With PBEsol, we obtain for BaAu₂SiTe₃Se (No. 8) a density of 7.407 g/cm^3, a mean nearest-neighbour (NN) spacing of 2.583 Å, a unit-cell parameter a of 9.885 Å, a cell length b of 9.440 Å, a c lattice constant of 6.499 Å and a conventional unit-cell parameter β of 131.0 degrees.